Simulation summary

Cu2Y2B2CN [P4mm]
functional: r2SCAN meta-GGA
colour parameter L*: 73
redness (a*): 7
colour coordinate b*: 11
chroma C*: 13

Hf3CoCu2Al3 [P-62m]
functional: r2SCAN meta-GGA
colour parameter L*: 76
redness (a*): 2
colour coordinate b*: 2
chroma C*: 3

Pd2Sb [Cmc21]
functional: r2SCAN meta-GGA
colour parameter L*: 80
redness (a*): 2
colour coordinate b*: 4
chroma C*: 5

La4SiAs2S [P2/m]
functional: r2SCAN+rVV10
colour parameter L*: 61
redness (a*): 4
colour coordinate b*: -3
chroma C*: 5

In3Pd2Sr2 [C2/m]
functional: r2SCAN meta-GGA
colour parameter L*: 79
redness (a*): 0.00
colour coordinate b*: 6
chroma C*: 6

Al2ZnAu4Mg [R-3m]
functional: r2SCAN meta-GGA
colour parameter L*: 91
redness (a*): 0.00
colour coordinate b*: -3
chroma C*: 3

Al16Pd7Mg6 [Fm-3m]
functional: r2SCAN meta-GGA
colour parameter L*: 83
redness (a*): 2
colour coordinate b*: 4
chroma C*: 4

ZrScLa2P4 [P2/m]
functional: r2SCAN meta-GGA
colour parameter L*: 69
redness (a*): -1
colour coordinate b*: 0.00
chroma C*: 2

In4Ag3 [P6/mmm]
functional: r2SCAN meta-GGA
colour parameter L*: 93
redness (a*): 1
colour coordinate b*: 0.00
chroma C*: 1

Sr3Ag2Sb3 [Cmcm]
functional: r2SCAN+rVV10
colour parameter L*: 67
redness (a*): 3
colour coordinate b*: -9
chroma C*: 9

Ta14NbAl [Cmmm]
functional: r2SCAN meta-GGA
colour parameter L*: 77
redness (a*): 6
colour coordinate b*: 8
chroma C*: 10

Ti4CoCu [P4/mmm]
functional: r2SCAN meta-GGA
colour parameter L*: 82
redness (a*): -3
colour coordinate b*: 6
chroma C*: 7

filled skutterudite Ru4YP12
functional: r2SCAN meta-GGA
colour parameter L*: 72
redness (a*): 1
colour coordinate b*: 1
chroma C*: 1

AuCu4La2Si3 [P-4m2]
functional: r2SCAN meta-GGA
colour parameter L*: 75
redness (a*): 4
colour coordinate b*: -1
chroma C*: 4

Pd5RhLa6 [Immm]
functional: r2SCAN meta-GGA
colour parameter L*: 78
redness (a*): -5
colour coordinate b*: 4
chroma C*: 7

FeSc2Y [P4/mmm]
functional: r2SCAN meta-GGA
colour parameter L*: 76
redness (a*): 0.00
colour coordinate b*: 4
chroma C*: 4